{"formula": "monoclinic BaLaAgS₃", "sg": "P2₁/m, monoclinic", "xc": "MACE-MPA-0 (machine-learned potential)", "E_form [eV atom⁻¹]": -1.65}
{"formula": "CaMg2InO", "sg": "P4/mmm", "xc": "r2SCAN+D3(BJ)", "E_form [eV atom⁻¹]": -1.26}